Formula	Symmetry	Theory	Result
Ba5PN5	C2/m	DFT-r2SCAN	mean Bader basin volume V_Bader of Ba 33.2 Å^3; mean Bader basin volume V_Bader of P 4.0 Å^3; mean Bader basin volume V_Bader of N 18.7 Å^3
Sc2Mn4Cu3C3	C2/c	DFT-r2SCAN	ħω_p 1.59 eV; rms Fermi velocity ⟨v_F²⟩^(1/2) 1.52 ×10⁵ m/s; product of resistivity and mean free path 31.2 ×10⁻¹⁶ Ω m²; minimum plasma frequency 1.06 eV; maximum plasma frequency 1.82 eV; ρ × λ (best axis) 23.2 ×10⁻¹⁶ Ω m²
La4As3P	Cmmm	DFT-HSE06	computed E_gap 0.00 eV
scheelite-type NH4ReO4	-	r2SCAN+rVV10	d_NN(N–H) 1.03 angstrom; d_NN(Re–O) 1.73 angstrom
ScSnTe3	P21/m	r2SCAN+rVV10	ΔE_f -0.76 eV atom⁻¹
NaPdPSe4	I4/mcm	r2SCAN+rVV10 shifted to the HSE06 gap	computed energy difference ΔE (absorption onset minus band gap) 0.77 eV; lowest photon energy with direct absorption coefficient α_dir ≥ 10 μm⁻¹ 2.69 eV; direct optical absorption coefficient α at λ = 589 nm 0.00 per μm; limiting efficiency of a 0.5-micrometre-thick solar cell based on the direct absorption spectrum 9.1 %
Zn3(HPO4)(SeO3)2·H2O	P-1	DFT-r2SCAN	convex hull distance ΔE_hull 0.0 meV/atom; E_coh 4.00 eV atom⁻¹; density 4.05 g/cm3
Sr2Pd3AsP2	Immm	DFT-r2SCAN	ΔE_f -0.98 eV atom⁻¹
Ti5FeIr6	Immm	DFT-r2SCAN	DOS at E_F 0.45 per eV per atom
Sc2NiIr	P4/mmm	DFT-r2SCAN	modulus of rigidity 62.3 GPa; Young modulus 163 GPa; Poisson ratio 0.31; density 8.77 g/cm3; bulk modulus (K) 144 GPa; universal elastic anisotropy index 0.07
Mn11Ge8	Pnma	DFT-r2SCAN	d(log moment)/d(log volume) 1.05; bulk modulus (K) 85.1 GPa
CaHf7O15	P1	DFT-r2SCAN	V/N 11.7 Å³/atom